Computed values

A Ga atom (bonded to 4 O; 3.23 Å from the defect) at interstitial H (charge -1; as a hydroxyl; nearest metals Ga at 2.4 Å, Ga at 2.5 Å, Ga at 2.8 Å, Ga at 3.0 Å and Ga at 3.2 Å) in amorphous GaZnO_x (Ga/Zn = 5/1) was studied in r2SCAN (remark: not checked against measurements; a learned potential made the glass; metals trap two of the electrons; includes a lasting rearrangement of the glass; without the cell's charged background, about 0.2 eV higher per unit of positive charge; with the core hole its sign may differ), where its initial-state chemical shift of the Ga 1s binding energy from its mean in the defect-free film equals -0.15 eV and its defect-induced initial-state shift in the Ga 1s binding energy of the same atom equals 0.03 eV.
Within r2SCAN, a Ga atom (neighbours O at 1.85, 1.96, 1.97 and 2.19 Å; H at 1.60 Å; nearest metal Ga at 3.04 Å; 1.6 Å from the defect) at interstitial H (charge -1; as H on metal; nearest metals Ga at 1.6 Å, Zn at 2.1 Å, In at 2.8 Å, Zn at 3.0 Å and Zn at 3.2 Å) in amorphous InGaZnO_x (In/Ga/Zn molar ratio 1/2/1) (remark: not checked against measurements; a learned potential made the glass; usually not the lowest form at this charge; without the cell's charged background, about 0.2 eV higher per unit of positive charge; with the core hole its sign may differ) is found to have an initial-state chemical shift of the Ga 1s binding energy from its mean in the defect-free film of -0.13 eV and a defect-induced initial-state shift in the Ga 1s binding energy of the same atom of -0.35 eV.
A Ga atom (bonded to 4 O; 3.40 Å from the defect) at an O vacancy with one H 3.9 Å away (charge -1; as H on metal; the missing O was bonded to 2 Ga and 1 Zn; the metals nearest to the vacant site are Zn at 1.2 Å, Ga at 1.8 Å, Ga at 2.2 Å, Zn at 3.1 Å and Zn at 3.6 Å) in amorphous InGaZnO_x (In/Ga/Zn molar ratio 1/3/2) was studied in r2SCAN (remark: not checked against measurements; a learned potential made the glass; metals trap two of the electrons, and in HSE06 such forms are almost never as stable as charge +1; includes a lasting rearrangement of the glass; without the cell's charged background, about 0.2 eV higher per unit of positive charge; with the core hole its sign may differ), where its initial-state chemical shift of the Ga 1s binding energy from its mean in the defect-free film equals 0.20 eV and its defect-induced initial-state shift in the Ga 1s binding energy of the same atom equals 0.45 eV.
A Ga atom (bonded to 4 O and 1 H; to 4 O without the defect; 1.72 Å from the defect) at an O vacancy holding one H (charge -1; as H on metal; the missing O was bonded to 1 In, 1 Ga and 2 Zn; nearest metals In at 1.7 Å, Zn at 2.1 Å, Zn at 2.2 Å, Ga at 2.6 Å and Ga at 3.5 Å) in amorphous In-Ga-Zn oxide (In:Ga:Zn = 1:1:2) was studied in r2SCAN (remark: not checked against measurements; a learned potential made the glass; metals trap two of the electrons, and in HSE06 such forms are almost never as stable as charge +1; without the cell's charged background, about 0.2 eV higher per unit of positive charge; with the core hole its sign may differ), where its initial-state chemical shift of the Ga 1s binding energy from its mean in the defect-free film equals 0.33 eV and its defect-induced initial-state shift in the Ga 1s binding energy of the same atom equals -0.05 eV.
Within r2SCAN, a Ga atom (bonded to 4 O; 3.20 Å from the defect) at an O vacancy holding one H (charge +1; as H on metal; the missing O was bonded to 1 In and 2 Ga; nearest metals Ga at 1.8 Å, Ga at 1.9 Å, In at 2.4 Å, Ga at 3.2 Å and Ga at 3.5 Å) in amorphous InGaZnO_x (In/Ga/Zn molar ratio 1/4/1) (remark: not checked against measurements; a learned potential made the glass; without the cell's charged background, about 0.2 eV higher per unit of positive charge; with the core hole its sign may differ) is found to have an initial-state chemical shift of the Ga 1s binding energy from its mean in the defect-free film of 0.34 eV and a defect-induced initial-state shift in the Ga 1s binding energy of the same atom of 0.18 eV.
Within r2SCAN, a Ga atom (bonded to 5 O; 3.20 Å from the defect) at interstitial H (charge -1; as H on metal; nearest metals Ga at 1.6 Å, Ga at 1.7 Å, Ga at 2.7 Å, Ga at 3.1 Å and Ga at 3.1 Å) in amorphous InGaO_x (In/Ga = 1/5) (remark: not checked against measurements; a learned potential made the glass; usually not the lowest form at this charge; without the cell's charged background, about 0.2 eV higher per unit of positive charge; with the core hole its sign may differ) is found to have an initial-state chemical shift of the Ga 1s binding energy from its mean in the defect-free film of -0.32 eV and a defect-induced initial-state shift in the Ga 1s binding energy of the same atom of 0.00 eV.
A Ga atom (bonded to 4 O; 3.52 Å from the defect) at an O vacancy holding two H (charge 0; as two H on metals; the missing O was bonded to 2 In and 1 Ga; nearest metals Ga at 1.8 Å, In at 2.1 Å, In at 2.5 Å, Ga at 3.0 Å and Zn at 3.0 Å) in amorphous In-Ga-Zn oxide (In:Ga:Zn = 2:3:1) was studied in r2SCAN (remark: not checked against measurements; a learned potential made the glass; with the core hole its sign may differ), where its initial-state chemical shift of the Ga 1s binding energy from its mean in the defect-free film equals -0.07 eV and its defect-induced initial-state shift in the Ga 1s binding energy of the same atom equals 0.22 eV.
A Ga atom (bonded to 4 O; 3.67 Å from the defect) at interstitial H (charge +1; as a hydroxyl; nearest metals Ga at 2.4 Å, Ga at 2.7 Å, Ga at 3.1 Å, Ga at 3.3 Å and Ga at 3.3 Å) in amorphous Ga2O3 was studied in r2SCAN (remark: not checked against measurements; a learned potential made the glass; without the cell's charged background, about 0.2 eV higher per unit of positive charge; with the core hole its sign may differ), where its initial-state chemical shift of the Ga 1s binding energy from its mean in the defect-free film equals 0.28 eV and its defect-induced initial-state shift in the Ga 1s binding energy of the same atom equals 0.02 eV.
Within r2SCAN, a Ga atom (bonded to 4 O; 3.94 Å from the defect) at an O vacancy (charge 0; the missing O was bonded to 1 Ga and 3 Zn; nearest metals Zn at 1.4 Å, Zn at 1.8 Å, Zn at 2.1 Å, Ga at 2.2 Å and Ga at 3.5 Å) in amorphous GaZnO_x (Ga/Zn = 1/1) (remark: not checked against measurements; a learned potential made the glass; with the core hole its sign may differ) is found to have an initial-state chemical shift of the Ga 1s binding energy from its mean in the defect-free film of -0.41 eV and a defect-induced initial-state shift in the Ga 1s binding energy of the same atom of 0.00 eV.
A Ga atom (bonded to 4 O; 2.70 Å from the defect) at interstitial H (charge +1; as a hydroxyl; nearest metals Ga at 2.5 Å, In at 2.6 Å, Ga at 2.7 Å, Ga at 2.8 Å and In at 3.2 Å) in amorphous InGaO_x (In/Ga = 1/2) was studied in r2SCAN (remark: not checked against measurements; a learned potential made the glass; without the cell's charged background, about 0.2 eV higher per unit of positive charge; with the core hole its sign may differ), where its initial-state chemical shift of the Ga 1s binding energy from its mean in the defect-free film equals 0.01 eV and its defect-induced initial-state shift in the Ga 1s binding energy of the same atom equals 0.09 eV.
A Ga atom (bonded to 4 O; 3.59 Å from the defect) at an O vacancy (charge 0; the missing O was bonded to 2 Ga and 1 Zn; nearest metals Ga at 1.5 Å, Ga at 1.6 Å, Zn at 3.3 Å, Ga at 3.3 Å and Ga at 3.5 Å) in amorphous GaZnO_x (Ga/Zn = 2/1) was studied in r2SCAN (remark: not checked against measurements; a learned potential made the glass; with the core hole its sign may differ), where its initial-state chemical shift of the Ga 1s binding energy from its mean in the defect-free film equals 0.10 eV and its defect-induced initial-state shift in the Ga 1s binding energy of the same atom equals 0.15 eV.